* Ba3ScNb2O9 in P-3m1, La substituting for Ba (site 2 of 2), 1 in 6: r2SCAN average DOS within approximately ±0.4 eV of the Fermi level 0.253 states/eV per atom
* Mg₃In₂Ga in Cmmm, No. 65: HSE06 average DOS within approximately ±0.4 eV of the Fermi level 0.327 states/eV per atom
* Ti₅VRh₆ in Immm, No. 71: PBEsol average DOS within approximately ±0.4 eV of the Fermi level 0.765 states/eV per atom, Hill-averaged shear modulus G_H 78.21 GPa, Young's modulus E in the Hill approximation 209.4 GPa, Poisson's ratio ν_H in the Hill approximation 0.339, polycrystalline longitudinal sound velocity 6.024 km s⁻¹, v_t (polycrystal) 2.974 km s⁻¹
* TaSnSe₂ in P6₃/mmc, No. 194: r2SCAN (remark: doubtful) average DOS within approximately ±0.4 eV of the Fermi level 0.386 states/eV per atom
* Ca₄Ag₂AuBi in R3̄m, No. 166: r2SCAN+D3(BJ) average DOS within approximately ±0.4 eV of the Fermi level 0.497 states/eV per atom
* fluorite-type PtIn₂: MS0 average DOS within approximately ±0.4 eV of the Fermi level 0.368 states/eV per atom
* Y₂CS in R3̄m, No. 166, point defect N_C, 1/7 substitution: PBEsol average DOS within approximately ±0.4 eV of the Fermi level 0.112 states/eV per atom
* SrLa3Al8 in Cm, neutral La-on-Al antisite (site 1 of 4), 36-atom cell: PBEsol average DOS within approximately ±0.4 eV of the Fermi level 0.580 states/eV per atom
* RbEuS₂ in R3̄m, No. 166, point defect Cl_S, 1/14 substitution: PBEsol average DOS within approximately ±0.4 eV of the Fermi level 1.478 states/eV per atom, spin polarisation of the electronic states near the Fermi level 99.06 %, total spin magnetic moment of the cell 43 μB, highest spin magnetic moment among all atomic sites 6.393 μB
* Sr₂AuIn₇ in P4mm, No. 99, point defect Nᵢ[0], 30-atom simulation cell: PBEsol average DOS within approximately ±0.4 eV of the Fermi level 0.335 states/eV per atom
* Ta₃W₂Mo₃P₈ in Pm, No. 6, point defect Va_P[0] (site 8 of 8), 32-atom simulation cell: r2SCAN average DOS within approximately ±0.4 eV of the Fermi level 0.442 states/eV per atom
* HfVMn₄ in F4̄3m, No. 216, point defect Va_Hf[0], 24-atom simulation cell: LDA (VWN) average DOS within approximately ±0.4 eV of the Fermi level 1.450 states/eV per atom, spin polarisation of the electronic states near the Fermi level 16.99 %, total spin magnetic moment of the cell 8.967 μB, highest spin magnetic moment among all atomic sites 1.252 μB
* Zr₃VC₂ in P6₃/mmc, No. 194, point defect Zrᵢ[0], 36-atom simulation cell: PBEsol (remark: not the ground state) average DOS within approximately ±0.4 eV of the Fermi level 0.642 states/eV per atom, spin polarisation of the electronic states near the Fermi level 11.87 %, total spin magnetic moment of the cell 3.704 μB, highest spin magnetic moment among all atomic sites 1.130 μB
* Ra₂ScPtO₆ in Fm3̄m, No. 225, point defect Cl_O, 1/24 substitution: HSE06 (remark: doubtful: the cells may be in different spin or electronic states, so their differences needn't come from the stated change) average DOS within approximately ±0.4 eV of the Fermi level 0.378 states/eV per atom
* Sc₃NiAu₂ in P4/mmm, No. 123, point defect Cu_Au, 1/8 substitution: r2SCAN+SOC average DOS within approximately ±0.4 eV of the Fermi level 0.674 states/eV per atom
* Ba₂Cu₄GeSb₃ in P4̄m2, No. 115, point defect Va_Cu[0] (site 3 of 3), 30-atom simulation cell: HSE06 average DOS within approximately ±0.4 eV of the Fermi level 0.305 states/eV per atom
* AuCu₂Sn₃ in P3̄m1, No. 164: r2SCAN+SOC average DOS within approximately ±0.4 eV of the Fermi level 0.308 states/eV per atom
* eta-Fe₅Si₃, point defect In_Fe (15-fold site), 1/20 substitution: PBEsol average DOS within approximately ±0.4 eV of the Fermi level 0.864 states/eV per atom, spin polarisation of the electronic states near the Fermi level -32.59 %, highest spin magnetic moment among all atomic sites 1.813 μB
* La₂Sc₂Bi₂P in I4/mmm, No. 139: r2SCAN average DOS within approximately ±0.4 eV of the Fermi level 0.863 states/eV per atom
* Fe5Al8 in I-43m, Sc substituting for Fe (12-fold site), 1 in 10: PBEsol average DOS within approximately ±0.4 eV of the Fermi level 0.632 states/eV per atom, spin polarisation of the electronic states near the Fermi level -24.28 %, total spin magnetic moment of the cell 9.171 μB, highest spin magnetic moment among all atomic sites 1.502 μB
* hcp Ru: PBEsol average DOS within approximately ±0.4 eV of the Fermi level 0.787 states/eV per atom
* Sc4TeSe3 in Pmmm, neutral Se vacancy (site 1 of 2), 32-atom cell: HSE06 average DOS within approximately ±0.4 eV of the Fermi level 0.525 states/eV per atom
* ScZrP₂ in R3̄m, No. 166: PBEsol average DOS within approximately ±0.4 eV of the Fermi level 0.346 states/eV per atom
* Ti4InSbN2 in P-6m2, neutral N interstitial, 32-atom cell: PBEsol average DOS within approximately ±0.4 eV of the Fermi level 0.548 states/eV per atom
* Mn₆Al₂GaB₆ in C2/m, No. 12: optPBE-vdW average DOS within approximately ±0.4 eV of the Fermi level 0.599 states/eV per atom, spin polarisation of the electronic states near the Fermi level 13.37 %, highest spin magnetic moment among all atomic sites 0.357 μB
* Au₃Ag₄Sn₂ in C2/m, No. 12, point defect Va_Au[0] (next to 6 Ag, 3 Au and 3 Sn), 36-atom simulation cell: PBEsol average DOS within approximately ±0.4 eV of the Fermi level 0.312 states/eV per atom
* Co₃Si in P6₃/mmc, No. 194, vanadium on the Co site, 1/18 substitution: HSEsol average DOS within approximately ±0.4 eV of the Fermi level 0.470 states/eV per atom
* CaMn₄Al₈ in Immm, No. 71: PBEsol+SOC (remark: not the ground state; doubtful) average DOS within approximately ±0.4 eV of the Fermi level 0.753 states/eV per atom
* Mg₃Ag₄Al in R3̄m, No. 166: r2SCAN-L average DOS within approximately ±0.4 eV of the Fermi level 0.263 states/eV per atom
* ScHfZr₂ in P4/mmm, No. 123, point defect Sc_Hf[0], 32-atom simulation cell: HSE06 average DOS within approximately ±0.4 eV of the Fermi level 1.050 states/eV per atom
* Sr₂AuCu in P2₁/m, No. 11: r2SCAN average DOS within approximately ±0.4 eV of the Fermi level 0.514 states/eV per atom
* L12 TiIr₃ in Pm3̄m, No. 221: optB88-vdW average DOS within approximately ±0.4 eV of the Fermi level 0.746 states/eV per atom